{"compound": "Al3NbRh2(110) slab", "space_group": "No. 123", "system": "10.4 Å film", "method": "PBEsol", "DOS near EF (about ±0.2 eV) [states/eV per atom]": 0.597}
{"compound": "NiRu4Si5", "space_group": "No. 12", "method": "PBEsol", "DOS near EF (about ±0.2 eV) [states/eV per atom]": 0.545}
{"compound": "Cu4Pd", "space_group": "No. 12", "method": "LDA", "DOS near EF (about ±0.2 eV) [states/eV per atom]": 0.321}
{"compound": "C3Nb2Ti2(001) slab", "space_group": "No. 12", "system": "15.8 Å film", "method": "r²SCAN", "DOS near EF (about ±0.2 eV) [states/eV per atom]": 0.522}
{"compound": "CuIrTi4(110) slab", "space_group": "No. 123", "system": "4.2 Å film", "method": "HSE03", "DOS near EF (about ±0.2 eV) [states/eV per atom]": 0.923}
{"compound": "InNiY", "space_group": "No. 189", "method": "EV93", "remark": "doubtful", "DOS near EF (about ±0.2 eV) [states/eV per atom]": 0.757}
{"compound": "RhRu4Ti5(110) slab", "space_group": "No. 123", "system": "8.6 Å film", "method": "optB88-vdW", "DOS near EF (about ±0.2 eV) [states/eV per atom]": 0.709}
{"compound": "AgCo2Ni(110) slab", "space_group": "No. 99", "system": "7.3 Å film", "method": "AM05", "DOS near EF (about ±0.2 eV) [states/eV per atom]": 1.013, "electron spin polarization in an energy window around EF [%]": -67.60, "maximum spin magnetic moment on a single atom [μB]": 1.816}
{"compound": "InPd7Sb2(100) slab", "space_group": "No. 139", "system": "8.0 Å film", "method": "r²SCAN", "DOS near EF (about ±0.2 eV) [states/eV per atom]": 0.442}
{"compound": "MoCr", "system": "(110) film, about 10 Å thick, with W for the outermost Cr", "method": "HSE06", "DOS near EF (about ±0.2 eV) [states/eV per atom]": 0.573}
{"compound": "Sc2HfIr3", "space_group": "P4/mmm", "system": "(110) surface, 8.8 Å film", "method": "TM", "remark": "doubtful", "DOS near EF (about ±0.2 eV) [states/eV per atom]": 0.720}
{"compound": "Pd4Pt(110) slab", "space_group": "No. 87", "system": "8.7 Å film", "method": "r²SCAN", "DOS near EF (about ±0.2 eV) [states/eV per atom]": 1.732}
{"compound": "Nb9Ta(101) slab", "space_group": "No. 123", "system": "6.4 Å film", "method": "PBEsol", "DOS near EF (about ±0.2 eV) [states/eV per atom]": 1.295}
{"compound": "AlCuGa2Sr(100) slab", "space_group": "No. 119", "system": "4.2 Å film", "method": "MS-B86bl", "DOS near EF (about ±0.2 eV) [states/eV per atom]": 0.574}
{"compound": "LaZn3Al", "space_group": "I4mm", "system": "(100) surface, 4.3 Å film", "method": "PBEsol", "DOS near EF (about ±0.2 eV) [states/eV per atom]": 0.888}
{"compound": "Al2InNi3(101) slab", "space_group": "No. 123", "system": "11.1 Å film", "method": "HSE06", "DOS near EF (about ±0.2 eV) [states/eV per atom]": 0.308}